{"compound": "CoFe", "space_group": "Pm-3m", "system": "(110) slab, 7.8 Å film", "method": "LDA", "surface formation energy [J/m2]": 2.81}
{"compound": "In3PSb2", "space_group": "Imm2", "method": "PET-OMat-S (machine-learned potential)", "lowest optical-branch frequency at the BZ center (negative for an imaginary mode) [cm⁻¹]": 42.48}